First-principles data

According to HISS, the (100) surface of Cu2SiSe3 (Cmc2_1, #36) (d_slab = 17.2 Å) has an electron affinity (EA) of 3.41 eV.
According to HSE06+D3, a freestanding sheet of As2Se3 (P-3m1, #164) (3L) has an electron affinity (EA) of 4.47 eV.
At the rVV10 level, a sheet of Hf2SnSe6 (C2/m) (2 layers) shows an electron affinity (EA) of 5.66 eV.
According to LAK, the (11-20) surface of HfZr2SiC4 (P3m1, #156) (d_slab = 8.6 Å) has an electron affinity (EA) of 2.67 eV.
At the HSE06 level, the (100) surface of Mg2CdZn2Se5 (Imm2, #44) (d_slab = 8.2 Å) shows an electron affinity (EA) of 3.49 eV.
According to LDA, the (100) surface of avogadrite (KBF4) (d_slab = 13.0 Å) has an electron affinity (EA) of 1.06 eV.
At the PBEsol level, the (11-20) surface of InZnVF6 (P312, #149) (d_slab = 10.7 Å) shows an electron affinity (EA) of 4.56 eV.
According to r2SCAN, the (0001) surface of Li3As (P6_3/mmc, #194) (d_slab = 15.6 Å) has an electron affinity (EA) of 1.72 eV.
At the HISS+SOC level, the (100) surface of CaZrV2O8 (I-4m2, #119) (d_slab = 10.5 Å) shows an electron affinity (EA) of 4.34 eV.
According to r2SCAN, the (010) surface of La4N2SSe2 (C2/m) (8.0 Å film) has an electron affinity (EA) of 2.27 eV.
According to r2SCAN, the (110) surface of LaNiBi (F-43m, #216) (d_slab = 4.7 Å) has an electron affinity (EA) of 2.53 eV.
According to r2SCAN, the (010) surface of SrSbO2Cl (P2_1/m, #11) (d_slab = 4.2 Å) has an electron affinity (EA) of 2.84 eV.
At the HSE06 level, the (010) surface of SnSi3 (Imm2, #44) (19.8-Å-thick slab passivated with hydrogen) shows an electron affinity (EA) of 3.77 eV.
According to TASK, a freestanding sheet of Hf2Sn3S9Se (Cm, #8) (2L) has an electron affinity (EA) of 5.01 eV.
At the LDA level, the (001) surface of alpha-CsReO4 (I4_1/amd, #141) (d_slab = 7.3 Å) shows an electron affinity (EA) of 3.22 eV.
According to PBEsol, the (010) surface of KTlCu2Cl4 (I222, #23) (d_slab = 11.0 Å) has an electron affinity (EA) of 3.13 eV.
According to HSE06, the (010) surface of Pb5SSe2Te2 (Immm, #71) (d_slab = 9.3 Å) has an electron affinity (EA) of 3.65 eV.
According to PBEsol, the (001) surface of Ba2Si (Pnma) (14.9 Å film) has an electron affinity (EA) of 1.98 eV.
According to PBEsol, the (110) surface of PbSn2SSe2 (I4/mmm, #139) (d_slab = 8.9 Å) has an electron affinity (EA) of 3.77 eV.
At the HSEsol+SOC level, the (100) surface of FrCdP (P4/nmm, #129) (d_slab = 6.7 Å) shows an electron affinity (EA) of 2.65 eV.
According to r2SCAN, the (001) surface of Mg2C3 (Pnnm, #58) (d_slab = 9.3 Å) has an electron affinity (EA) of 2.40 eV.
According to HSE03+SOC, the (100) surface of CaMgGe (Pnma) (7.4 Å film) has an electron affinity (EA) of 1.98 eV.
At the PBEsol level, the (001) surface of SnS (P4/nmm, #129) (d_slab = 11.5 Å) shows an electron affinity (EA) of 3.45 eV. Experiment gives SnS (Pnma) an electron affinity of 3.65 eV (single crystal, 300 K, XPS and IPES).
At the optB88-vdW level, the (10-11) surface of Na2Li2PbSb2 (R-3m, #166) (d_slab = 8.4 Å) shows an electron affinity (EA) of 3.54 eV.
According to r2SCAN, Br replacing Se in a sheet of Mo2S2SeTe (1 out of 6) (remark: doubtful) has an electron affinity (EA) of 3.90 eV.
At the vdW-DF2 level, the (11-20) surface of 2H-BaNiO3 (P63/mmc) (5.6 Å film) shows an electron affinity (EA) of 3.73 eV.
According to r²SCAN+rVV10, the (100) surface of Cd4SnSe5 (I4/mmm) (8.0 Å film) has an electron affinity (EA) of 4.11 eV.
At the mBEEF level, the (110) surface of Cu2O3 (Fdd2) (3.7 Å film) shows an electron affinity (EA) of 6.64 eV.
According to PBEsol, the (11-20) surface of CdZnSe2 (R3m, #160) (d_slab = 8.3 Å) has an electron affinity (EA) of 4.17 eV.
According to r²SCAN+rVV10, the (001) surface of TlMnCl3 (Pnma, #62) (d_slab = 14.4 Å) has an electron affinity (EA) of 3.32 eV.
According to HSE06, the (100) surface of TlSbF6 (C2/m, #12) (d_slab = 11.4 Å) has an electron affinity (EA) of 3.78 eV.
At the LDA level, a freestanding sheet of PdN2O6 shows an electron affinity (EA) of 5.74 eV.